Computed values

| crystal | space group | functional | result |
|---|---|---|---|
| orthorhombic Cd2MgSSe2 | #36 | HSE03 | calculated bandgap 2.23 eV |
| rhombohedral zinc indium fluoride ZnInF6 | #148 | mTASK | electronic density of states near the Fermi level (within about 0.2 eV) 0.720 states/eV per atom |